DFT results

crystal & case & method & remark & mean optical dielectric constant \\
\hline
Hf$_{0.5}$Zr$_{0.5}$O$_{2}$:(Al,Ta) in the polar Pca2₁ phase, on 3.12% and 3.12% of cation sites respectively & stress-free, Hf$_{15}$Zr$_{15}$AlTaO$_{64}$ SQS supercell, one configuration & DFT (LDA) & not checked against measurements & 5.32 \\